Computed values

| Formula | System | Method | Remark | Result |
|---|---|---|---|---|
| Cd + Re system (two neutral atoms in free space) | energies in the center-of-mass system, collision at zero impact parameter, lowest state found | scalar-relativistic r²SCAN | not checked against measurements | distance of closest approach (at 300 eV) 0.975 Å; distance of closest approach (at 1000 eV) 0.737 Å; distance of closest approach (at 3000 eV) 0.543 Å |
| Ni + Os system (two neutral atoms in free space) | energies in the center-of-mass system, collision at zero impact parameter, lowest state found | scalar-relativistic ωB97M-V | not checked against measurements; lacks spin-orbit coupling, which matters here | distance of closest approach (at 1 eV) 1.778 Å; distance of closest approach (at 3 eV) 1.682 Å; distance of closest approach (at 10 eV) 1.510 Å; distance of closest approach (at 30 eV) 1.303 Å; distance of closest approach (at 100 eV) 1.068 Å |